According to GGA-PBEsol, BaLuMn2O6 (P4/mmm) has a transverse acoustic velocity vT in polycrystalline form of 3.578 km s⁻¹ and a θD^el of 531.0 K.
According to HSE, AlB2-type CrB2 (P6/mmm) has a transverse acoustic velocity vT in polycrystalline form of 6.451 km s⁻¹ and a θD^el of 1057 K. Experimentally, it has a Debye temperature of 726 K.
According to PET-MAD-S 1.6 (machine-learned potential), CaLa3Pt2Si2 (Cm) has a transverse acoustic velocity vT in polycrystalline form of 1.691 km s⁻¹ and a θD^el of 192.9 K.
At the GGA-PBEsol level, EuCo4P3 (P4/mmm) shows a transverse acoustic velocity vT in polycrystalline form of 3.294 km s⁻¹ and a θD^el of 460.1 K.
At the SevenNet-l3i5 (machine-learned potential) level, the cadmium tin zinc telluride CdSnZn2Te4 (Aem2) shows a transverse acoustic velocity vT in polycrystalline form of 1.059 km s⁻¹ and a θD^el of 109.3 K.
According to SevenNet-l3i5 (machine-learned potential), AgAlSTe (P1) (ordered, space group P1, 58% unlike pairs) has a transverse acoustic velocity vT in polycrystalline form of 1.786 km s⁻¹ and a θD^el of 201.2 K.
According to GGA-PBEsol, the rubidium gold copper telluride Rb2AuCuTe2 (C2/m) has a transverse acoustic velocity vT in polycrystalline form of 0.881 km s⁻¹ and a θD^el of 87.94 K.
According to r²SCAN, Pt2Cu2Mn intermetallic (R-3m) (in the Pt2Cu2Al lattice) has a transverse acoustic velocity vT in polycrystalline form of 2.267 km s⁻¹ and a θD^el of 315.7 K.
According to GGA-PBEsol, the magnesium cadmium mercury selenide MgCdHgSe3 (C2221) has a transverse acoustic velocity vT in polycrystalline form of 1.606 km s⁻¹ and a θD^el of 177.9 K.
At the r²SCAN level, Al2OTe2 (Imm2) shows a transverse acoustic velocity vT in polycrystalline form of 2.020 km s⁻¹ and a θD^el of 216.5 K.
According to SevenNet-0 (machine-learned potential), RbPtO6I (P-31c) has a transverse acoustic velocity vT in polycrystalline form of 1.849 km s⁻¹ and a θD^el of 238.7 K.
At the GGA-PBEsol level, the francium thallium manganese fluoride FrTlMnF5 (Pmmm) shows a transverse acoustic velocity vT in polycrystalline form of 1.351 km s⁻¹ and a θD^el of 164.9 K.